Computed values

DFT-r2SCAN run on Y6Se2S3 in R-3m finished: net magnetization = 0.10 μB per atom
DFT-r2SCAN run on Ca2Zn3In5 in Ibam finished: average volume per atom = 23.5 Å3/atom
DFT-r2SCAN run on SrPd2Sb2 in P21/m finished: C_abs/V of a small sphere in water (400–700 nm) = 30 μm²/μm³, C_abs/V of a small sphere in water (700–1350 nm) = 6.0 μm²/μm³
DFT-r2SCAN run on WO3 in P2_1/c finished: W 5d orbital occupancy per atom = 3.0, W 5d-band center vs. VBM (occupied states) = -4.31 eV, O 2p orbital occupancy per atom = 4.8, O 2p-band center vs. VBM (occupied states) = -2.65 eV
r2SCAN+rVV10 run on CsRbK2OI2 in I4mm finished: energy above the ground-state hull = 3 meV per atom, cohesive energy per atom = 2.86 eV/atom, volumetric mass density = 3.58 g/cm3, formation energy per atom including spin-orbit coupling = -1.533 eV/atom
DFT-r2SCAN run on ThMn12-type YFe12 finished: 11 component of the elastic stiffness tensor in Voigt notation = 236 GPa, 12 component of the elastic stiffness tensor in Voigt notation = 80.9 GPa, 13 component of the elastic stiffness tensor in Voigt notation = 98.3 GPa, 33 component of the elastic stiffness tensor in Voigt notation = 234 GPa, 44 component of the elastic stiffness tensor in Voigt notation = 69.7 GPa, 66 component of the elastic stiffness tensor in Voigt notation = 57.6 GPa
DFT-r2SCAN run on Na3AmF8 in I4/mmm finished: average volume per atom = 12.9 Å3/atom
DFT-r2SCAN run on Ag2RuO4 in C2/m finished: C_abs/V of a small sphere in water (400–700 nm) = 22 μm²/μm³, C_abs/V of a small sphere in water (700–1350 nm) = 9.1 μm²/μm³
DFT-r2SCAN run on Ca2MnRh2 in Immm finished: average QTAIM atomic volume of Ca = 14.1 Å^3, average QTAIM atomic volume of Mn = 18.5 Å^3, average QTAIM atomic volume of Rh = 28.2 Å^3
DFT-r2SCAN run on VRh6Ge in P4/mmm finished: ε′(633 nm) = -15, imaginary dielectric function ε2(633 nm) = 53
r2SCAN+rVV10 run on SnSe2 in R-3m finished: avg. Bader charge (Sn) = 1.38 e, avg. Bader charge (Se) = -0.69 e
r2SCAN+U run on TlNiAu2O6 in C2/c finished: effective density of states in the valence band at 300 K = 8.3e+19 cm^-3, valence-band separation Ev1 − Ev2 within the VBM spin channel = 0.00 eV, splitting between the highest spin-up and highest spin-down valence states = 0.05 eV
DFT-r2SCAN run on BaSrAl2Ge2 in P-3m1 finished: average volume per atom = 27.0 Å3/atom
r2SCAN+rVV10 run on SrCaSn2S4 in P2/m finished: m*_DOS (electrons) = 0.35 mₑ, effective DOS Nc (T = 300 K) = 5.3e+18 cm^-3, energy separation to the next conduction band = 0.64 eV, mh = 0.37 mₑ, valence band DOS mass = 0.35 mₑ, effective density of states in the valence band at 300 K = 5.2e+18 cm^-3
DFT-r2SCAN run on YGa4 in P2_1/m finished: lightness (L*) = 81, redness (a*) = 1, yellowness (b*) = -2, C*ab = 2
r2SCAN+rVV10 run on CsPb2GaCl8 in P-1 finished: avg. Bader charge (Cs) = 0.89 e, avg. Bader charge (Pb) = 1.34 e, avg. Bader charge (Ga) = 1.69 e, avg. Bader charge (Cl) = -0.66 e